Simulation summary

a Ga dangling bond (backed by two As and one O) with an added Cl near the Al2O3/cation-terminated In0.5Ga0.5As(001) interface (In0.5Ga0.5As side of interface 2 with Al2O3 (lower In0.5Ga0.5As(001) face, cation-terminated), distance 0.3 Å) was studied in r²SCAN (remark: one site in one model; one charge is only metastable; a lower structure may be missing; the passivant also bonds to other atoms; the same calculation in HSE06 missed its lab check), where its transition level above valence band of In0.5Ga0.5As (0/-2) equals 1.01 eV.